- BaMg₂AuAg (space group I4mm), (1 0 0) surface plane, t_film = 4.5 Å: DFT (r2SCAN) (remark: doubtful) density of states within about 0.2 eV of the Fermi level 0.483 states/eV per atom
- Y₃RhPd₂Sn₃ (space group P6̄2m), (101̄0) surface plane, t_film = 19.5 Å: DFT (r2SCAN) density of states within about 0.2 eV of the Fermi level 0.482 states/eV per atom
- CaPd₄Ga₂Al (space group R3̄m), (101̄0) surface plane, t_film = 3.7 Å: DFT (PBEsol) (remark: doubtful) density of states within about 0.2 eV of the Fermi level 0.389 states/eV per atom
- Sc3RhAu2 (space group P4/mmm), (101) surface, 9.4 Å film: DFT (PBEsol) (remark: doubtful) density of states within about 0.2 eV of the Fermi level 0.882 states/eV per atom
- Ca₂Ag (space group Pnma), (1 1 0) surface plane, t_film = 7.1 Å: r2SCAN+SOC density of states within about 0.2 eV of the Fermi level 0.816 states/eV per atom
- HfZrCSi, film, in (110) orientation,, approximately 12 Å thick, indexed in the ordered unit cell, with Ge on the outermost Si sites: DFT (r2SCAN) density of states within about 0.2 eV of the Fermi level 0.198 states/eV per atom
- GeSSe (space group Pmm2), atomically thin sheet, layer count 2: rVV10 density of states within about 0.2 eV of the Fermi level 0.108 states/eV per atom
- MnFe₅Ni₆ (space group C2/m), (1 0 0) surface plane, t_film = 6.1 Å: DFT (PBEsol) density of states within about 0.2 eV of the Fermi level 1.166 states/eV per atom, spin polarisation near the Fermi level -33.56 %, largest spin moment on one atom 2.789 μB
- Fe₄Co₃ (space group I4/mmm), (1 0 0) surface plane, t_film = 4.2 Å: DFT (r2SCAN) density of states within about 0.2 eV of the Fermi level 0.948 states/eV per atom, spin polarisation near the Fermi level -69.02 %, largest spin moment on one atom 3.270 μB
- MgScGa (space group P63/mmc), (10-10) surface, 12.3 Å film: HSE12s (remark: doubtful) density of states within about 0.2 eV of the Fermi level 0.712 states/eV per atom
- Ba₅Sr₄ (space group I4/mmm), (1 0 0) surface plane, t_film = 21.5 Å: GAM density of states within about 0.2 eV of the Fermi level 1.500 states/eV per atom
- W₂PtPd₃ (space group Pmm2), (1 1 0) surface plane, t_film = 6.8 Å: r2SCAN+SOC density of states within about 0.2 eV of the Fermi level 0.727 states/eV per atom
- Au₈Ga₂Sb (space group C2/m), (1 1 0) surface plane, t_film = 3.7 Å: DFT (PBEsol) density of states within about 0.2 eV of the Fermi level 0.331 states/eV per atom
- PtNi3Si4 (space group P21/m), (010) surface, 5.1 Å film: r2SCAN+rVV10 density of states within about 0.2 eV of the Fermi level 0.425 states/eV per atom
- Sc₂FeCo₃, film, in (101̄0) orientation,, approximately 8 Å thick, indexed in the ordered unit cell, with Zr on the outermost Sc sites: AM05 density of states within about 0.2 eV of the Fermi level 1.291 states/eV per atom, spin polarisation near the Fermi level -37.96 %, largest spin moment on one atom 1.898 μB
- WSeTe (space group C2/m), atomically thin sheet, thickness 1 layer: HSE06+D3(BJ) density of states within about 0.2 eV of the Fermi level 0.174 states/eV per atom
- Mg₆AuBi₂ (space group P6̄2m), (101̄0) surface plane, t_film = 13.2 Å: DFT (r2SCAN) density of states within about 0.2 eV of the Fermi level 0.126 states/eV per atom
- Ti₃CuZn₂ (space group P4/mmm), (1 1 0) surface plane, t_film = 5.9 Å: N12 density of states within about 0.2 eV of the Fermi level 1.401 states/eV per atom
- Ta₃Pt₄ (space group I4/mmm): r2SCAN+SOC density of states within about 0.2 eV of the Fermi level 0.454 states/eV per atom
- Be₆NiZn (space group R3̄m), (112̄0) surface plane, t_film = 5.5 Å: DFT (r2SCAN) density of states within about 0.2 eV of the Fermi level 0.351 states/eV per atom
- Nb6MoCr (space group I4/mmm): DFT (r2SCAN) density of states within about 0.2 eV of the Fermi level 1.097 states/eV per atom, shear modulus (Hill average) 34.04 GPa, Young's modulus (Hill average) 96.42 GPa, elastic constant C11 238.6 GPa, elastic constant C12 206.1 GPa, elastic constant C13 138.6 GPa
- 4H-Ag (space group P63/mmc), (11-20) surface, 4.3 Å film: DFT (r2SCAN) (remark: doubtful) density of states within about 0.2 eV of the Fermi level 0.447 states/eV per atom
- FePdNi4 (space group C2/m), (100) surface, 7.5 Å film: DFT (PBEsol) density of states within about 0.2 eV of the Fermi level 1.153 states/eV per atom, spin polarisation near the Fermi level -70.67 %, largest spin moment on one atom 2.829 μB
- SrCaAg2 (space group P4/mmm): r2SCAN+D3(BJ)-ATM density of states within about 0.2 eV of the Fermi level 0.733 states/eV per atom, mean Fermi velocity 5.163 10⁵ m/s
- MgRhCoSi (space group F-43m), (110) surface, 4.1 Å film: DFT (r2SCAN) density of states within about 0.2 eV of the Fermi level 0.800 states/eV per atom
- YScPd (space group P6̄2m), (101̄0) surface plane, t_film = 18.3 Å: DFT (PBEsol) density of states within about 0.2 eV of the Fermi level 1.269 states/eV per atom
- Sc₄GeS₃, film, in (100) orientation,, thickness of about 8 Å, with substitution of the outermost Sc by In: SG4 density of states within about 0.2 eV of the Fermi level 0.304 states/eV per atom
- Nb₄W₃, film, in (0001) orientation,, slab thickness ca. 13 Å, Miller indices {111} in the underlying cubic lattice, Mo substitution at the outermost W positions: DFT (r2SCAN) (remark: doubtful) density of states within about 0.2 eV of the Fermi level 0.798 states/eV per atom
- Sn2HgBi2 (space group P-1), (001) surface, 5.7 Å film: DFT (PBEsol) (remark: doubtful) density of states within about 0.2 eV of the Fermi level 0.708 states/eV per atom
- MgYNiCu (space group F4̄3m), (1 1 0) surface plane, t_film = 11.4 Å: DFT (PBEsol) density of states within about 0.2 eV of the Fermi level 0.709 states/eV per atom
- ZrTi₅C₆ (space group C2/m), (0 1 0) surface plane, t_film = 13.9 Å: DFT (LDA) density of states within about 0.2 eV of the Fermi level 0.338 states/eV per atom
- AuIn8Bi2, (100) film, about 8 Å thick (on the ordered crystal's own axes), with Sn for the outermost In: DFT (r2SCAN) (remark: doubtful) density of states within about 0.2 eV of the Fermi level 0.608 states/eV per atom